{"compound": "reduced-density amorphous InGaZnO₄ (ρ = 5.53 g cm⁻³)", "system": "O atom (bonded to 2 In, 1 Ga and 1 Zn; 3.22 Å from the defect) at an O vacancy (charge 0; the missing O was bonded to 1 In, 1 Ga and 1 Zn; nearest metals Zn at 2.2 Å, In at 2.2 Å, Ga at 2.6 Å, Zn at 3.2 Å and Zn at 3.3 Å)", "method": "LAK on r2SCAN geometries", "remark": "such values missed their lab check; a learned potential made the glass; it may ionize in a larger cell", "C_Q(¹⁷O) [MHz]": -2.89}